Computed values

formula	symmetry	method	remark	result
MnCu5	Cmmm	DFT-r2SCAN	-	magnetic moment 0.69 μ_B/atom
Na<sub>3</sub>Tl<sub>3</sub>FeO<sub>8</sub>	C2/m, no. 12	DFT-r2SCAN	-	thallium 6s occupation number per atom 0.8; band center ε_6s − E<sub>VBM</sub> of occupied Tl states -5.70 eV; thallium 6p occupation number per atom 0.7; band center ε_6p − E<sub>VBM</sub> of occupied Tl states -3.46 eV; iron 3d occupation number per atom 5.7; band center ε_3d − E<sub>VBM</sub> of occupied Fe states -4.32 eV
Cu<sub>2</sub>CoF<sub>9</sub>	C2/m, no. 12	DFT-HSE06	-	magnitude of the largest Co magnetic moment within atomic spheres 3.15 Bohr magnetons; magnitude of the largest Cu magnetic moment within atomic spheres 1.28 Bohr magnetons
MgZnSnO<sub>4</sub>	Imma, no. 74	r2SCAN shifted to the HSE06 gap	-	n(0) 1.85; electronic contribution to the dielectric constant 3.42; n(589 nm) 1.88; optical birefringence (λ → ∞) 0.037; birefringence at 589 nm 0.039; Abbe number (ν<sub>d</sub>) 35
strontium nitride fluoride	Fd-3m, no. 227	DFT-r2SCAN	-	bulk modulus 62 GPa
CaAu<sub>8</sub>Sn<sub>3</sub>	R3m, no. 160	DFT-r2SCAN	-	gold 5d occupation number per atom 9.7; gold 5d band centre (filled states only, Fermi level at zero) -4.45 eV; tin 5s occupation number per atom 1.8; tin 5s band centre (filled states only, Fermi level at zero) -6.57 eV; tin 5p occupation number per atom 2.7; tin 5p band centre (filled states only, Fermi level at zero) -3.13 eV
Sr<sub>2</sub>Ge<sub>2</sub>Bi	Cmmm, no. 65	r2SCAN+rVV10	metallic, and in good metals electrons carry most of the heat	B/G 2.54; P-wave velocity V<sub>P</sub> 3.36 km s⁻¹; transverse sound velocity 1.71 km s⁻¹; average sound speed v<sub>avg</sub> 1.91 km s⁻¹; θ<sub>Debye</sub> 186 K; minimum lattice contribution to the thermal conductivity 0.40 W/(m K)
TiTaMnCo	F-43m, no. 216	DFT-r2SCAN	-	reflectivity (450 nm) 57 %; reflectivity (550 nm) 54 %; reflectivity (633 nm) 54 %; reflectivity (650 nm) 54 %
ZrSiAs	P4/nmm, no. 129	DFT-r2SCAN	-	NN Si–Si separation 2.56 angstrom; nearest-neighbour bond length d(Zr–As) 2.74 angstrom
Ba<sub>3</sub>SrIr<sub>2</sub>O<sub>9</sub>	P-3m1, no. 164	DFT-r2SCAN	-	barium 5p occupation number per atom 5.9; barium 5p band centre (filled states only, Fermi level at zero) -12.24 eV; iridium 5d occupation number per atom 6.3; iridium 5d band centre (filled states only, Fermi level at zero) -4.64 eV; oxygen 2p occupation number per atom 5.0; oxygen 2p band centre (filled states only, Fermi level at zero) -3.50 eV
lithium boron nitride	P2<sub>1</sub>/c, no. 14	DFT-r2SCAN	-	electric field gradient V<sub>zz</sub> at B -3.60 ×10²¹ V/m²; EFG asymmetry parameter η at the B site 0.02; B quadrupolar coupling magnitude 3.53 MHz; max. NQR freq. (B) 1.76 MHz
K<sub>2</sub>TlCeBr<sub>6</sub>	P2<sub>1</sub>/c, no. 14	r2SCAN+U	-	formation energy -1.90 eV atom⁻¹
Ba<sub>3</sub>Ga<sub>3</sub>Si<sub>2</sub>	Cmcm, no. 63	DFT-r2SCAN	-	Im ε<sub>inter</sub> at ħω = 3 eV 13; Im ε<sub>inter</sub> at ħω = 5 eV 7.1
CuCo<sub>11</sub>O<sub>16</sub>	P2/m, no. 10	r2SCAN+U	-	m*<sub>h</sub>,b 2.3 m₀; m<sub>h</sub> at 9° to [100] 8.4 m₀; hole mass 9° off the ab-plane normal 48 m₀
C<sub>14</sub>H<sub>4</sub>O<sub>6</sub>	P2<sub>1</sub>/c, no. 14	r2SCAN+rVV10	-	formation energy -0.40 eV atom⁻¹
K2CuP3S9	P21/c	r2SCAN+rVV10 shifted to the HSE06 gap	-	refractive index at 589 nm for light polarized nearly perpendicular to the ab plane 2.25; index of refraction for b-polarized light (589 nm) 2.26; refractive index for 589 nm light polarised at an angle of 10° to the a-axis 2.33